compound  space group  functional  average spin moment per Ni atom including induced moments [μB]
F$_6$FrGaNi  Imma, orthorhombic  r²SCAN+U  2